Pt₂Zn₄AlSi [P6̄m2], (112̄0) slab, d_slab = 10.4 Å by BLYP (remark: doubtful: it includes the strain energy of another functional's geometry) => surface energy γ 0.8 J/m²
barium chromate [I4₁/amd], (110) slab, d_slab = 8.3 Å by PET-OMAD-S (machine-learned potential) => surface energy γ 0.3 J/m²
AuZn₄Ga [P4/mmm], (110) slab, d_slab = 4.8 Å by DFT (r2SCAN) => surface energy γ 0.5 J/m²
Ti₂VO₆ [Pnnm], (100) slab, d_slab = 9.3 Å by hybrid DFT (HSE06) (remark: doubtful: the run may have ended in a false, metastable or unconverged electronic or spin state) => surface energy γ 1.0 J/m²
LuWO₄ [P2/c], (010) slab, d_slab = 11.0 Å by hybrid DFT (HSE06) (remark: doubtful: it includes the strain energy of another functional's geometry) => surface energy γ 0.6 J/m²
YCu₄Zn₂ [I4/mmm], (101) slab, d_slab = 7.8 Å by r²SCAN+SOC (remark: doubtful: it includes the strain energy of another functional's geometry) => surface energy γ 1.6 J/m²
Zr6Fe7 [R-3m], (10-11) surface, 12.7 Å film by EAM (force field) => surface energy γ 2.6 J/m²
ScAu₂AgGa₂ [P3̄m1], (112̄0) slab, d_slab = 6.7 Å by SOGGA (remark: doubtful: it includes the strain energy of another functional's geometry) => surface energy γ 1.3 J/m²
CaGa₃Al [I4mm], (100) slab, d_slab = 13.0 Å by LDA+SOC (remark: doubtful: it includes the strain energy of another functional's geometry) => surface energy γ 0.9 J/m²
Zr3Ta2C5 [C2/m], (100) surface, 4.7 Å film by hybrid DFT (HSE06) (remark: doubtful: it includes the strain energy of another functional's geometry) => surface energy γ 4.6 J/m²
TaNbPd [P4/nmm], (100) surface, 6.5 Å film by hybrid DFT (HSE06) (remark: doubtful: it includes the strain energy of another functional's geometry) => surface energy γ 2.8 J/m²
CaPtSiGe₂ [I4mm], (100) slab, d_slab = 8.7 Å by DFT (PBEsol) => surface energy γ 0.9 J/m²
Pt₃Au₂Cu₄ [C2/m], (100) slab, d_slab = 8.0 Å by DFT (r2SCAN) => surface energy γ 1.7 J/m²
sodium iron trifluoride [Pnma], (100) slab, d_slab = 5.7 Å by MACE-MPA-0 (machine-learned potential) => surface energy γ 0.5 J/m²
C54 RuAl₂, (100) slab, d_slab = 10.6 Å by SevenNet-l3i5 (machine-learned potential) => surface energy γ 1.9 J/m²
MoMn₂B₄ [Immm], (100) slab, d_slab = 6.0 Å by PET-OMat-S (machine-learned potential) => surface energy γ 2.9 J/m²